DFT results

Within transition-state theory on rev-vdW-DF2//r²SCAN+rVV10, the reaction CF3COOH → O2CCF3* + H* (opening one of the surface's Si-O bonds) on amorphous SiO₂ with a methylated surface, used as a model of SiOCH, having 2.8 Si-CH₃ and 1.4 OH per square nanometer (1.45 nm² cell, gas at 10 Pa) (remark: this method missed its lab check on sticking probabilities; one patch of a glass that a learned potential made; the slab may have a lower form; with estimated vibrations) is found to have a log10[k(250 °C)/s⁻¹] for the adsorbed precursor state reacting of -2.7.